First-principles data

r2SCAN meta-GGA gives the (001) surface of BaBi2F8 (space group C2/m) (ending in half a plane of BaF2 over F) a computed energy gap at the surface of 4.87 eV. r2SCAN meta-GGA gives the cubic diindium trioxide (111) surface (terminated by 3 O, with 3 O and 3 O beneath) a computed energy gap at the surface of 1.21 eV. r2SCAN+rVV10 predicts that the (100) surface plane of carbon dioxide (CO2) (space group P42/mnm, No. 136) (O-terminated, with C beneath) has a computed energy gap at the surface of 7.19 eV. r2SCAN meta-GGA gives the beta-osmium tetraphosphide (22-1) surface (space group P-1, No. 2) (terminated by 2 P, with Os3P8 beneath) a computed energy gap at the surface of 0.36 eV.